NaSe (No. 194), Sb dopant on a Se site (Sb_Se), 1 out of 16
functional: r2SCAN
cell spin magnetic moment: 1 μB
maximum local spin moment: 0.280 μB

MgCdZn₂Te₄ (No. 156), Bi dopant on a Te site (Bi_Te) (next to 4 Zn), 1 out of 16
functional: LDA
remark: doubtful
cell spin magnetic moment: 0.006 μB
maximum local spin moment: 0.002 μB

α-Ge₃N₄, Rh dopant on a Ge site (Rh_Ge) (site 2 of 2), 1 out of 12
functional: LDA
cell spin magnetic moment: 1 μB
maximum local spin moment: 0.493 μB

rutile SnO₂ (No. 136), Na dopant on a Sn site (Na_Sn), with 25% sodium
functional: TASK
cell spin magnetic moment: 3 μB
maximum local spin moment: 0.740 μB

VTe₂H (No. 160), neutral vacant vanadium site (Va_V), 28-site supercell
functional: TPSS
remark: doubtful: the moment doesn't fit the electron count, so bands are partly filled on this k-mesh
cell spin magnetic moment: 1.437 μB
maximum local spin moment: 0.193 μB

Rb2LiTiCl6 (P-3m1), neutral Rb vacancy, 30-atom cell
functional: PBEsol
cell spin magnetic moment: 2 μB
maximum local spin moment: 0.559 μB

Fr₄TeO₅ (No. 79), Nb dopant on a Te site (Nb_Te), 1 out of 4
functional: HSE06
cell spin magnetic moment: 1 μB

MgHgZnS₃ (No. 156), neutral vacant Zn site (Vac_Zn) (site 2 of 2), 48-site supercell
functional: LDA
remark: doubtful: the moment doesn't fit the electron count, so bands are partly filled on this k-mesh
cell spin magnetic moment: 0.983 μB
maximum local spin moment: 0.154 μB

ScTaO4 (P2/m), neutral Ta-on-Sc antisite, 24-atom cell
functional: r2SCAN-L
cell spin magnetic moment: 2 μB
maximum local spin moment: 0.550 μB

LiUBO₅ (No. 14), neutral vacant O site (Vac_O) (site 2 of 5), 32-site supercell
functional: PBEsol
cell spin magnetic moment: 2 μB

LaYO₃ (No. 156), neutral vacant La site (Vac_La), 30-site supercell
functional: rSCAN
cell spin magnetic moment: 3 μB
maximum local spin moment: 0.262 μB

WO₃ (No. 113), Fe dopant on a W site (Fe_W), 1 out of 8
functional: r2SCAN+rVV10
remark: doubtful: the cell isn't fully relaxed
cell spin magnetic moment: 4 μB
maximum local spin moment: 1.857 μB